Calculated properties

tetragonal AlInP$_2$(001) [zincblende (100)]/cubic yttrium nitride (100) stack by r2SCAN+rVV10 → work of separation 1.71 J/m², shortest distance across 1.88 Å, interface dipole 1.70 eV
I41md TaP(001) on Pnma Sb2Se3(100) by r2SCAN+rVV10 (remark: this method failed a lab check: work of separation) → work of separation 1.20 J/m²
tetragonal iron palladium (101)/orthorhombic palladium tetrafluoride (010) stack by r2SCAN+rVV10 (remark: this method failed a lab check: work of separation) → work of separation 3.89 J/m²
hexagonal copper(II) sulfide (0001)/C15 MgCu$_2$(111) stack by r2SCAN+rVV10 → work of separation 1.83 J/m², shortest distance across 2.36 Å, contact potential 1.52 eV
I41md NbP(001) on P6222 TaGe2(10-10) by r2SCAN+rVV10 (remark: the work of separation and contact potential missed their lab checks) → work of separation 2.45 J/m², contact potential 0.57 eV
cubic hafnium nitride (100)/cubic indium oxide (100) stack by r2SCAN+rVV10 (remark: this method failed a lab check: work of separation) → work of separation 1.85 J/m²
cubic strontium selenide (100)/spinel zinc thioaluminate (100) stack by r2SCAN+rVV10 → work of separation 0.63 J/m²
hexagonal LiPd(10-10)/hexagonal tungsten mononitride (10-10) stack by r2SCAN+rVV10 (remark: the work of separation and contact potential missed their lab checks) → work of separation 1.68 J/m², contact potential -1.97 eV
hexagonal La$_{10}$Si$_8$O$_3$(10-10)/silica(100) [I-42d] stack by r2SCAN+rVV10 (remark: this method failed a lab check: work of separation) → work of separation 1.28 J/m²
orthorhombic dimolybdenum carbide (010)/cubic aluminum phosphide (110) stack by r2SCAN+rVV10 (remark: this method failed a lab check: work of separation) → work of separation 2.63 J/m²
Fm-3m KBr(100) on P3121 GeO2(10-11) by r2SCAN+rVV10 → work of separation 0.21 J/m², shortest distance across 2.72 Å, interface dipole -0.17 eV
tantalum(110) coating on lithium niobate-structured lithium tantalate (11−20) by r2SCAN+rVV10 (remark: this method failed a lab check: a work of adhesion's change between two substrates) → work of separation 2.27 J/m², work of adhesion (at most twice the metal's surface energy) 2.27 J/m², contact angle 102 degrees